diamond-cubic Ge [Fd-3m], As on Ge's site next to C on Ge's site, net spin 0 μB at charge +1 and 1 μB at charge 0 by DD-r2SCAN (remark: a lower electronic state was found; the pair isn't bound at some charges; one vibration describes it poorly; such barriers missed their lab check, and real ones can be far lower) → classical capture barrier from the configuration-coordinate curves (hole capture at charge 0) 0.10 eV
amorphous In-Ga-Zn oxide (In:Ga:Zn = 1:1:2), O atom (bonded to 2 In and 2 Zn; 2.77 Å from the defect) at an O vacancy (charge +2; the missing O was bonded to 2 In, 1 Ga and 1 Zn; nearest metals In at 2.3 Å, Zn at 2.5 Å, Ga at 2.8 Å, In at 2.8 Å and Ga at 3.0 Å) by r²SCAN (remark: such values missed their lab check; a learned potential made the glass) → quadrupole coupling C_Q of ¹⁷O 1.69 MHz, field-gradient asymmetry η 0.54
Si–O bond scission in Si(CH3)3-OH, a molecular model of low-k organosilicate glass, via acidic hydrolysis with H3O⁺ in water, 1 M etchant, +3 explicit H2O, direct reaction, no adduct formed by ωB97M-V/SMD//B3LYP-D4 (remark: this method missed its lab check; probably too high, as the hydronium must stay beside the bond) → Gibbs energy of the reactant complex relative to the separated reactants (25 °C) 31.0 kJ/mol, Gibbs energy of the transition state relative to the separated reactants (Si-O forms and Si-O breaks, 25 °C) 66.8 kJ/mol
adatom of Al on the S face of free-standing Janus 2H-WSSe monolayer by rev-vdW-DF2 (remark: depends on the cell's size; not checked against measurements) → formation energy when neutral (from fcc Al) 1.93 eV
α-cristobalite SiO2(101) slab terminated by 2.4 Me3SiO and 2.4 OH groups per nm² of surface, C atom (in a molecule with no bond to the surface; bonded to 2 H and 2 C; one of 2 alike) of intact adsorbed BuOH, θ = 0.61 nm⁻² by r2SCAN on r2SCAN+rVV10 geometries (remark: one of several forms of this termination) → Bader charge of C (ground state) 0.05 e, Bader charge of C (with the core hole, counting its charge) -1.08 e, adsorbate's gain of Bader electrons with the core hole (which overstates the charge transfer) 0.07, range of the initial-state C 1s shifts over the like atoms (highest less lowest) 0.21 eV
clean (10-10)-oriented AlN surface, Si atom (bonded to 2 H and 2 I, and to N of the surface) of intact adsorbed SiH2I2, θ = 1.08 nm⁻² by HSE06 ΔSCF on r2SCAN+rVV10 geometries (remark: its lab check passed, but had no case like this; at best metastable, as a reacted form is lower) → core-level Si 2p3/2 binding energy (from the vacuum level of the adsorbate-free surface, calibrated to one measured line) 106.93 eV
amorphous HfO2 with a surface OH density of 6.7 nm⁻², surface O atom (bonded to 2 Hf, and to Hf of the adsorbate; 2.0 Å below the adsorbate-free surface's top heavy atom) beside the adsorbed product of the step O-H* + O-HfCl3* → (O)2HfCl2* + HCl (earlier: HfCl4 binds at O-H and loses Cl as HCl), θ = 0.84 nm⁻² by r2SCAN on r2SCAN+rVV10 geometries (remark: one small patch, and a learned potential made the glass; the product may have lower forms) → Bader charge of O (ground state) -1.29 e, Bader charge of O (with the core hole, counting its charge) -0.78 e
clean β-Si3N4(0001) surface, C atom (bonded to 2 H, N and C; C-N 1.52 Å, C-C 1.52 Å; one of 3 alike) of intact adsorbed SiH2(NEt2)2, θ = 0.67 nm⁻² by HSE06 ΔSCF on r2SCAN+rVV10 geometries (remark: not checked against measurements; the surface is metastable, as it has a lower form; partly dissociated, with a bond stretched by over 18%; at best metastable, as a reacted form is lower) → core-level C 1s binding-energy shift (relative to C bonded to 2 H, N and C in gaseous SiH2(NEt2)2) 0.31 eV
zinc(II) oxide, sulfur–vacancy defect pair (SO–VZn), charge 0, Cs symmetry, further mode above the host's phonon bands: the 2nd highest of 3, largest on an O with 3 Zn as neighbours by r²SCAN → harmonic wavenumber 633 cm-1
bare W(100) slab, one impact of a neutral 25 eV He atom, normal incidence, impact parameters 1.21 Å and 1.58 Å to two topmost W atoms, T = 0 K by r²SCAN (remark: not checked against measurements; the slab is thin for this impact; one trajectory, not a mean) → lasting energy change (of the relaxed slab holding the He and whatever left it, at rest, over the untouched slab and the free projectile) 5.82 eV
Al2O3 layer on the (0001) surface of GaN, O atom (bonded to 1 H at 0.97 Å and 2 Al at 1.81 to 1.89 Å; bonded to the added H; 3.1 Å into the amorphous Al2O3 from the interface at the Ga face (0001) of GaN) at an O vacancy with added H (charge +3; 2.7 Å into the amorphous Al2O3 from the interface at the Ga face (0001) of GaN) in a stack by HSE (remark: one small model of the interface; the glass has partly ordered; includes a wider rearrangement of the stack; atoms move off their sites; the passivant doesn't stay bonded at the defect) → intrinsic-atomic-orbital (IAO) charge of O (ground state) -0.75 e
[Cr(C3H3O4)(H2O)4]²⁺ dissolved in water, octahedral, quartet, ligand bound by 2 carboxyl O, protonated at carboxyl O; ligand, in any protonation state: malonate by ωB97M-V/SMD//B3LYP-D4 with no outer waters → HOMO energy -10.810 eV, LUMO energy (may be a diffuse state) -0.222 eV, continuum solvation energy -1004.2 kJ/mol, dipole moment (about the center of mass) 20.83 D
Ga-P co-doped m-Hf0.5Zr0.5O2 (P21/c), 6.25 cat% Ga and 6.25 cat% P, fully relaxed, single Hf14Zr14Ga2P2O64 SQS by r²SCAN (remark: not checked against measurements) → energy relative to the polar Pca21 phase -62.8 meV per formula unit
reaction Al(C2H5)2(dmap)* → Al(C2H5)(dmap)* + C2H5* on Al-terminated Ni2Al3(10-11), dmap: 1-dimethylamino-2-propoxide by optB88-vdW//rev-vdW-DF2 (remark: the same calculation in rev-vdW-DF2 missed its lab check; no saddle was found on the path) → energy of the proposed path's top above the adsorbed reactant 0.42 eV, energy of the proposed path's top relative to the gas-phase reactant -1.64 eV
Ta2NiSe7 [C2/m], r2SCAN structure, axes b < a < c by r2SCAN + spin-orbit coupling (remark: without dispersion, so weakly bound layers or chains may lie too far apart; its Fermi surface is small, so slight doping could change this greatly) → product ρλ of resistivity and mean free path (constant mean free path, from the conductivity's mean over directions) 160 ×10⁻¹⁶ Ω m²
gaseous TeH(NHtBu), name: (tert-butylamido)hydridotellurium by ωB97X-D3(BJ) → Te-H distance (center to ligand) 1.668 Å, Te-N distance 2.002 Å, H-Te-N angle 100 degrees
the reaction AlH(N(CH3)3)* → Al(N(CH3)3)* + H* on Al/Cu-terminated θ-CuAl2(101) by optB88-vdW//rev-vdW-DF2 (remark: this method puts whole depositions too far uphill) → reaction energy (each species adsorbed separately) -0.14 eV
titanium mononitride [Fm-3m], ordered alloy with S substituting for 1 of 8 N atoms, neutral Ti8N7S cell of symmetry Fm-3m by r²SCAN → mean lattice constant a (of the host's cell) 4.337 Å
beta-gallia [C2/m], calcium–vacancy defect pair (CaGa–VO), charge +2, spin 1/2, on the Ga site with 4 O at a mean 1.84 Å and the O site with 3 Ga at a mean 1.91 Å, about C1 symmetry, nucleus: Ga with 4 O at 1.82 to 1.85 Å, 3.33 Å from the atom with the most spin by DD-PBE0 on HSE06 geometries (remark: the isotropic part lacks core polarization) → isotropic ⁶⁹Ga hyperfine coupling a -13.2 MHz, axial ⁶⁹Ga hyperfine coupling b (A∥ = a + 2b) 0.46 MHz
molybdenite (molybdenum(IV) sulfide) [P63/mmc], phosphorus–rhenium defect pair (PS–ReMo), polytype 2H, measured unit-cell dimensions, charge q = 0 by r²SCAN → Bader charge of S (mean over 3 atoms 2.5 Å from the defect's centre) -0.57 e, Bader charge of Mo (mean over 2 atoms 2.5 Å from the defect's centre) 1.17 e, Bader charge of S (mean over 4 atoms 3.4 Å from the defect's centre) -0.59 e, Bader charge of Mo (one atom 3.4 Å from the defect's centre) 1.26 e, Bader charge of S (mean over 2 atoms 4.0 Å from the defect's centre) -0.63 e, Bader charge of Mo (mean over 2 atoms 4.1 Å from the defect's centre) 1.25 e
a-ZrO2/a-SiO2 stack, O atom (bonded to 2 Si at 1.71 to 1.76 Å and 1 Zr at 2.17 Å; 1.5 Å from the defect's centre; 0.7 Å into the amorphous SiO2 from the interface) at an O vacancy (charge +2; 0.3 Å into the amorphous ZrO2 from the interface) in a stack by HSE06 ΔSCF (remark: atoms' shifts narrowly missed their lab check; one small model of the interface; includes a wider rearrangement of the stack; atoms move off their sites) → core-level O 1s binding-energy shift (relative to the same atom without the defect) 3.43 eV
YF3(010), ligand transfer F* + HCl → Cl* + HF, which hands Cl to a top Y atom (originally bonded to 8 F), A = 1.66 nm² per surface cell by transition-state theory on HSE06-D3(BJ)//r2SCAN+rVV10 (remark: r2SCAN+rVV10 missed its lab check on barriers; a lower path may exist) → log10 of the rate of crossing the barrier in s⁻¹ (from the gas at 1 Torr, per free site, 150 °C) 1.5, log10 of the rate of crossing the barrier in s⁻¹ (from the gas at 1 Torr, per free site, 250 °C) 1.6, log10 of the rate of crossing the barrier in s⁻¹ (from the gas at 1 Torr, per free site, 350 °C) 1.7, log10 of the rate constant of crossing the barrier in s⁻¹ (from the adsorbed state, 150 °C) 6.5, log10 of the rate constant of crossing the barrier in s⁻¹ (from the adsorbed state, 250 °C) 7.6, log10 of the rate constant of crossing the barrier in s⁻¹ (from the adsorbed state, 350 °C) 8.4
aqueous cleavage of the Si-N bond of the silicon oxynitride cluster model Si(OSiH3)(NH2)2-NHSiH3 by F⁻ with NH4⁺, 3 additional explicit water molecules, 1 M preassociated etchant, associative pathway by LC-ωPBE-D3(BJ)/SMD//B3LYP-D4 (remark: this method missed its lab check; the change with temperature is unreliable; probably overstates the barrier, as another protonated group would leave first; ωB97M-V's Si-N barriers are far below those from measured etch rates) → log10 of the Eyring rate per bond in s⁻¹ (80 °C, 1 mol/L of preassociated etchant) 4.3
ordered GeSe0.75S0.25 [P-1], bromine at the selenium position (BrSe), ordered compound, not a random alloy, Wyckoff site 2i, 3 × Ge at d_avg = 2.56 Å by DD-RSH-CAM (remark: a charge may not be stable; a further charge may be stable; this method missed its lab check) → highest stable charge 1 e, lowest stable charge -1 e
the reaction Mo(PF3)6* → Mo(PF3)5* + PF3* on Mo/N-terminated β-Mo2N(001) by harmonic transition-state theory on optB88-vdW//rev-vdW-DF2 (remark: the same calculation in rev-vdW-DF2 missed its lab check on barriers; a lower path, on which other bonds change too, may exist; only an estimate, as no saddle converged; further bonds break past the saddle) → log10 of the forward rate constant in s⁻¹ (200 °C) 5.3, log10 of the forward rate constant in s⁻¹ (300 °C) 6.4, log10 of the forward rate constant in s⁻¹ (400 °C) 7.2, log10 of the backward rate constant in s⁻¹ (300 °C, per site at unit coverages) -13.0, log10 of the reaction probability per collision from the gas (300 °C) -4.3
elemental silicon [Fd-3m], nickel interstitial at the 90° Shockley partial, Burgers vector 1/6⟨112⟩, line along ⟨110⟩, glide plane (111), core structure: glide set, with the single-period reconstruction, one defect per 15.4 Å of line by HSE06 on r2SCAN geometries (remark: the same calculation in r2SCAN missed its lab check; the clean core has a lower form, which was corrected for) → binding energy to the dislocation (positive if they attract, charge 0) 0.61 eV
β-ZrF4(100) with one added ZrF4 unit, reaction Zr(CH3CN)2* + 4 F* → ZrF4(CH3CN)2(g) at the added Zr atom (originally bonded to 6 F), 1.54 nm² cell by r2SCAN+rVV10 (remark: not checked against measurements) → desorption energy of the etch product 3.48 eV
rutile GeO2 [P42/mnm], As on Ge's site next to interstitial H, charge 0, C1 symmetry, local vibrational mode: the 2nd highest of 2, a bend or wag of H across its bond to O by HSE06 at r2SCAN's lattice → harmonic wavenumber 1314 cm-1
reaction SiH3Cl* → SiH3* + Cl* on Si-terminated MnP-type RhSi(011) (axes b < a < c) precovered with 4.4 PF3 per nm², lateral cell area: 1.58 nm² by harmonic transition-state theory on optB88-vdW//rev-vdW-DF2 (remark: the same calculation in rev-vdW-DF2 missed its lab check on clean surfaces' barriers) → log10 of the backward rate constant in s⁻¹ (300 °C, per site at unit coverages) -2.0, log10 of the reaction probability per collision from the gas (300 °C, if the layer doesn't block it) -13.2
α phase of the clean GaAs(001)-c(4×4) surface, reaction GaCl3(g) → GaCl2* + Cl* (dissociative adsorption; GaCl2 goes to the As atom and Cl to the Ga atom) at the two atoms of one dimer (bare Ga and bare As), the block's central dimer, A_cell = 1.28 nm² by HSE06-D3(BJ)//r2SCAN+rVV10 (remark: not checked against measurements) → adsorption energy before reaction (negative if bound) -1.59 eV, reaction energy (from the separated reactants to the product) -1.27 eV
layered hexagonal (held flat) AlN with Zn on 16.7% of the cation sites and Hf on 16.7% of the cation sites, clamped to the wurtzite phase's (0001) plane at +3% biaxial strain, one quasi-random Al32Zn8Hf8N48 cell by r²SCAN (remark: not checked against measurements) → lattice constant a 3.315 Å, lattice constant c 4.459 Å
rearranged form of amorphous Al2O3 with F, then modified (O replaced by 2 F: 0.9 per nm²), recoil ejection of AlF from the surface, AlF with its bridging ligands kicked collectively along the outward normal, 3 Al–O + 1 Al–F + 1 F–Al bonds to the surface, Al depth 3.95 Å below the top atom, cell area 1.11 nm², 0 K by r²SCAN (remark: a learned potential made the glass) → mean Bader charge of the Al bonded to it (before the kick) 2.50 e, mean Bader charge of the F bonded to it (before the kick) -0.89 e, mean Bader charge of the O bonded to it (before the kick) -1.65 e